monoclinic PtRh$_3$Zr$_4$ (Pm, monoclinic) by r²SCAN -> volume 18.3 Å³ per atom